Simulation summary

[RPBE at r²SCAN's lattice] sapphire (aluminium oxide), hafnium–carbon complex (Hf_Al–C_O), charge state -1, C1 symmetry: mean distance from C to 2 Al neighbours (for the defect's C) = 1.856 Å